Calculated properties

When the (010) face of MgHg$_2$Te$_3$ (space group Cc, monoclinic) (slab thickness = 6.9 Å) is calculated with r²SCAN, the surface formation energy is 0.27 J m-2.
When substitutional F on the Cl site in Cs$_2$SnCl$_2$At$_2$ (space group I4/mmm, tetragonal) (1-in-10 replacement) is calculated with LDA, the substitution energy is -1.41 eV.